{"compound": "gas-phase reaction IrF4 → IrF3 + F", "method": "a collision-limit estimate on PBE0-D3(BJ)", "remark": "not checked against measurements", "upper-bound log10 k(p→∞) at 200 °C, with k in s⁻¹": -24.4, "upper-bound log10 k(p→∞) at 300 °C, with k in s⁻¹": -17.0, "upper-bound log10 k(p→∞) at 400 °C, with k in s⁻¹": -11.9}
{"compound": "gas-phase reaction TaCl4(NMe2) → TaCl3(NMe2) + Cl", "method": "a collision-limit estimate on r2SCAN-D4//PBE0-D3(BJ)", "remark": "not checked against measurements", "upper-bound log10 k(p→∞) at 200 °C, with k in s⁻¹": -24.4, "upper-bound log10 k(p→∞) at 300 °C, with k in s⁻¹": -17.2, "upper-bound log10 k(p→∞) at 400 °C, with k in s⁻¹": -12.2}
{"compound": "gas-phase reaction Ti(NMe2)2(OiPr)2 → Ti(NMe2)(OiPr)2 + NMe2", "method": "a collision-limit estimate on PBE0-D3(BJ)", "remark": "not checked against measurements", "upper-bound log10 k(p→∞) at 200 °C, with k in s⁻¹": -11.9, "upper-bound log10 k(p→∞) at 300 °C, with k in s⁻¹": -6.3, "upper-bound log10 k(p→∞) at 400 °C, with k in s⁻¹": -2.3}
{"compound": "gas-phase reaction TiBr(OMe)3 → TiBr(OMe)2 + OMe", "method": "a collision-limit estimate on ωB97M(2)//PBE0-D3(BJ)", "remark": "not checked against measurements", "upper-bound log10 k(p→∞) at 200 °C, with k in s⁻¹": -23.5, "upper-bound log10 k(p→∞) at 300 °C, with k in s⁻¹": -15.9, "upper-bound log10 k(p→∞) at 400 °C, with k in s⁻¹": -10.5}